Computed values

| Compound | Space group | Method | Remark | Result | measured |
|---|---|---|---|---|---|
| CrS3Y | Pnma | r2SCAN meta-GGA | - | largest atomic magnetic moment 2.73 Bohr magnetons; magnetisation μ0M 0.37 T; magnetic energy difference ΔE = E_other − EFM (lowest-energy other order) 1 meV per magnetic atom | - |
| F6KMo | Immm | r2SCAN+U | the magnetic order is undecided | largest atomic magnetic moment 0.53 Bohr magnetons; magnetisation μ0M 0.06 T; magnetic energy difference ΔE = E_other − EFM (lowest-energy other order) 0.0 meV per magnetic atom | - |
| Mn3O12SbV2 | Cc | r2SCAN+U | - | largest atomic magnetic moment 3.31 Bohr magnetons; magnetisation μ0M 0.74 T; magnetic energy difference ΔE = E_other − EFM (lowest-energy other order) 25 meV per magnetic atom | - |
| chromium oxide hydroxide | R3m | r2SCAN+U | - | largest atomic magnetic moment 2.42 Bohr magnetons; magnetisation μ0M 0.00 T; magnetic energy difference ΔE = E_other − EFM (lowest-energy other order) -1.4 meV per magnetic atom | - |
| NiSi(OH)6 | R3 | r2SCAN+U+rVV10 | the magnetic order is undecided | largest atomic magnetic moment 1.72 Bohr magnetons; magnetisation μ0M 0.25 T; magnetic energy difference ΔE = E_other − EFM (lowest-energy other order) 0.0 meV per magnetic atom | - |
| MnS5Sc4 | I4/m | r2SCAN+rVV10 | - | largest atomic magnetic moment 4.14 Bohr magnetons; magnetisation μ0M 0.00 T; spin polarization ratio at the Fermi energy (absolute value) 0.0 %; magnetic energy difference ΔE = E_other − EFM (lowest-energy other order) -10 meV per magnetic atom | - |
| CaMg2Mn6P6 | R-3 | r2SCAN+rVV10 | - | largest atomic magnetic moment 3.78 Bohr magnetons; magnetisation μ0M 0.00 T; magnetic energy difference ΔE = E_other − EFM (lowest-energy other order) -433 meV per magnetic atom | - |
| Mn11O48Si16Zr | C222 | r2SCAN+U+rVV10 | the magnetic order is undecided | largest atomic magnetic moment 4.40 Bohr magnetons; magnetisation μ0M 0.72 T | - |
| AlMn3O8Tl | R3m | r2SCAN+rVV10 | the magnetic order is undecided | largest atomic magnetic moment 2.54 Bohr magnetons; magnetisation μ0M 0.57 T; magnetic energy difference ΔE = E_other − EFM (lowest-energy other order) 0.0 meV per magnetic atom | - |
| F7FePb | P21 | r2SCAN+U | - | largest atomic magnetic moment 4.06 Bohr magnetons; magnetisation μ0M 0.00 T; magnetic energy difference ΔE = E_other − EFM (lowest-energy other order) -20 meV per magnetic atom | - |
| F6MoSiTl2 | Fm-3m | HSE06 hybrid DFT | - | largest atomic magnetic moment 3.92 Bohr magnetons; magnetisation μ0M 0.00 T | - |
| lithium iron orthosilicate | P2/c | r2SCAN+U | - | largest atomic magnetic moment 3.34 Bohr magnetons; magnetisation μ0M 0.00 T; magnetic energy difference ΔE = E_other − EFM (lowest-energy other order) -423 meV per magnetic atom | - |
| SrCoGe2O6 | C2/m | r2SCAN+U | the magnetic order is undecided | largest atomic magnetic moment 2.59 Bohr magnetons; magnetisation μ0M 0.27 T; magnetic energy difference ΔE = E_other − EFM (lowest-energy other order) -0.1 meV per magnetic atom | - |
| trinickel diborate kotoite | - | r2SCAN meta-GGA | - | largest atomic magnetic moment 1.66 Bohr magnetons; magnetisation μ0M 0.00 T; magnetic energy difference ΔE = E_other − EFM (lowest-energy other order) -9 meV per magnetic atom | - |
| dimanganese phosphide | Pnma | r2SCAN meta-GGA | the magnetic order is undecided | largest atomic magnetic moment 3.14 Bohr magnetons; magnetisation μ0M 1.65 T; spin polarization ratio at the Fermi energy (absolute value) 45 %; magnetic energy difference ΔE = E_other − EFM (lowest-energy other order) 4 meV per magnetic atom | Mn2P (hexagonal, P-62m): ordered moment 1.68 μB (for Mn, 4.2 K, Mn II site) |
| Ag2CdFe2Se5 | Cmc21 | r2SCAN meta-GGA | - | largest atomic magnetic moment 3.46 Bohr magnetons; magnetisation μ0M 0.00 T; magnetic energy difference ΔE = E_other − EFM (lowest-energy other order) -423 meV per magnetic atom | - |
| InOs2O6 | P42/mnm | r2SCAN meta-GGA | - | largest atomic magnetic moment 0.90 Bohr magnetons; magnetisation μ0M 0.00 T; spin polarization ratio at the Fermi energy (absolute value) 0.0 %; magnetic energy difference ΔE = E_other − EFM (lowest-energy other order) -122 meV per magnetic atom | - |
| FeGa3O6 | Cm | r2SCAN+U | - | largest atomic magnetic moment 3.98 Bohr magnetons; magnetisation μ0M 0.00 T; magnetic energy difference ΔE = E_other − EFM (lowest-energy other order) -17 meV per magnetic atom | - |
| MgO3V2 | C2/m | r2SCAN+rVV10 | - | largest atomic magnetic moment 2.08 Bohr magnetons; magnetisation μ0M 0.00 T; magnetic energy difference ΔE = E_other − EFM (lowest-energy other order) -413 meV per magnetic atom | - |
| Cu2O4PdTl2 | I4/mmm | r2SCAN+rVV10 | - | largest atomic magnetic moment 0.46 Bohr magnetons; magnetisation μ0M 0.00 T; spin polarization ratio at the Fermi energy (absolute value) 0.0 %; magnetic energy difference ΔE = E_other − EFM (lowest-energy other order) -52.9 meV per magnetic atom | - |
| CuPuSn | Pnma | r2SCAN meta-GGA | - | largest atomic magnetic moment 5.07 Bohr magnetons; magnetisation μ0M 0.00 T; spin polarization ratio at the Fermi energy (absolute value) 0.0 %; magnetic energy difference ΔE = E_other − EFM (lowest-energy other order) -32 meV per magnetic atom | - |
| AlCr(BO3)2 | R-3 | HSE06 hybrid DFT | - | largest atomic magnetic moment 2.50 Bohr magnetons; magnetisation μ0M 0.42 T; magnetic energy difference ΔE = E_other − EFM (lowest-energy other order) 0.0 meV per magnetic atom | - |
| Mo3O8 | Cmmm | r2SCAN+U | the magnetic order is undecided | largest atomic magnetic moment 0.74 Bohr magnetons; magnetisation μ0M 0.07 T; spin polarization ratio at the Fermi energy (absolute value) 21 %; magnetic energy difference ΔE = E_other − EFM (lowest-energy other order) 0.0 meV per magnetic atom | - |
| Lu6MnSb2 | P-62m | r2SCAN meta-GGA | - | largest atomic magnetic moment 3.37 Bohr magnetons; magnetisation μ0M 0.03 T; spin polarization ratio at the Fermi energy (absolute value) 36 %; magnetic energy difference ΔE = E_other − EFM (lowest-energy other order) 27 meV per magnetic atom | - |